Simulation summary

compound  symmetry  system  functional  quadrupole coupling eQVzz/h of ⁹¹Zr [MHz]  field-gradient asymmetry η  net spin on the atom (in its Voronoi cell) [electrons]  net s spin on the atom (in its PAW sphere) [electrons]  net d spin on the atom (in its PAW sphere) [electrons]
monoclinic ZrO2  #14  Ge–O defect pair (Ge_Zr–O_i), charge +1, spin 1/2, about C1 symmetry, nucleus: Zr with 8 O at 2.05 to 2.84 Å, 2.84 Å from the atom with the most spin  HSE06  -61.3  0.31  -0.005  -0.001  -0.003